PBEsol ΔSCF on r2SCAN+rVV10 geometries gives a surface Mo atom (bonded to 10 Mo, and to O of the adsorbate; 0.1 Å above the adsorbate-free surface's top heavy atom) beside intact adsorbed MeOH on bare Mo(110) (coverage 0.89 per nm²) (remark: at best metastable, as a reacted form is lower) a Mo 3d5/2 BE (vs. EF, one-point calibration to experiment) of 227.88 eV and a XPS chemical shift of Mo 3d5/2 from the substrate component of -0.01 eV.